Simulation summary

reaction H3PO4 + Ti(OH)3(NHTi(OH)3) → Ti(OH)3(OP(O)(OH)2) + Ti(OH)3(NH2) in aqueous solution, 1 molar in pure water, molecules treated as undissociated, explicit solvent omitted by ωB97M-V/SMD//B3LYP-D4 (remark: checked against only a few measurements) → free-energy change ΔG from reactants to products at 25 °C -87.3 kJ mol⁻¹, reaction electronic energy -85.7 kJ mol⁻¹
HCl + Si(OH)3(OSiF3) → SiF3Cl + Si(OH)4 (in water), 1 molar in pure water, molecules treated as undissociated, explicit solvent omitted by LC-ωPBE-D3(BJ)/SMD//B3LYP-D4 (remark: checked against only a few measurements) → free-energy change ΔG from reactants to products at 25 °C 31.6 kJ mol⁻¹